ZrNi6Si6 (space group P6/mmm, no. 191) by r²SCAN -> modulus of rigidity 91 GPa, elastic modulus 237 GPa
KBe2(BO3)F2 (space group R32, no. 155) by r2SCAN+rVV10 -> modulus of rigidity 42 GPa, elastic modulus 101 GPa
Sr2Sc2O5 (space group Pbam) by r²SCAN -> modulus of rigidity 45 GPa, elastic modulus 118 GPa
Zn3V2O8 (space group P-1, no. 2) by r2SCAN+U -> modulus of rigidity 31 GPa, elastic modulus 82 GPa
AuGeTe (space group Pca21) by r2SCAN+rVV10 -> modulus of rigidity 27 GPa, elastic modulus 73 GPa
Mn13Ge2 (space group P-1, no. 2) by r²SCAN -> modulus of rigidity 43 GPa, elastic modulus 110 GPa
Li2PbGeS4 (space group I-42m, no. 121) by r2SCAN+rVV10 -> modulus of rigidity 23 GPa, elastic modulus 59 GPa
BaTa7O9 (space group P4/mmm, no. 123) by r²SCAN -> modulus of rigidity 148 GPa, elastic modulus 367 GPa
CuGa2AsTe2 (space group Cmc21, no. 36) by r2SCAN+rVV10 -> modulus of rigidity 30 GPa, elastic modulus 76 GPa
CaLaMg (space group P4/nmm, no. 129) by r2SCAN+rVV10 -> modulus of rigidity 17 GPa, elastic modulus 42 GPa
LiSc2Pt2 (space group Immm, no. 71) by r²SCAN -> modulus of rigidity 34 GPa, elastic modulus 93 GPa
SnTe2 (space group P-3m1, no. 164) by r2SCAN+rVV10 -> modulus of rigidity 10 GPa, elastic modulus 25 GPa
CuFeV4O12 (space group C2, no. 5) by r2SCAN+U -> modulus of rigidity 29 GPa, elastic modulus 76 GPa
La2NiOsO6 (space group R-3) by r²SCAN -> modulus of rigidity 67 GPa, elastic modulus 179 GPa
RbNaZn3O4 (space group Cm, no. 8) by r²SCAN -> modulus of rigidity 38 GPa, elastic modulus 100 GPa
Ta6IrAu (space group Pm-3) by r²SCAN -> modulus of rigidity 111 GPa, elastic modulus 288 GPa